DFT results

Compound & Space group & System & Theory & Remark & Result \\
\hline
Al3Co & P4/mmm & V_Co (q = 0) center, cell size N_atoms = 32 & PBE & - & mean outward shift of the defect site's first shell of neighbours -0.033 Å; largest shift of a host atom 0.130 Å \\
PdFeMnSi & F-43m & - & PBEsol & without LO-TO splitting & highest zone-center phonon 274 cm-1 \\